DFT results

According to r2SCAN, an In atom (bonded to 5 O; 2.29 Å from the defect) at an O vacancy (charge +2; the missing O was bonded to 1 In, 1 Ga and 1 Zn; nearest metals Zn at 1.7 Å, In at 2.3 Å, Ga at 2.3 Å, Ga at 3.3 Å and Zn at 3.5 Å) in low-density a-InGaZnO4 (ρ = 4.75 g/cm³) (remark: such values missed their lab check, which had only other elements; a learned potential made the glass) has a QCC C_Q for In-115 of 295 MHz and an asymmetry parameter η of the electric field gradient tensor of 0.39.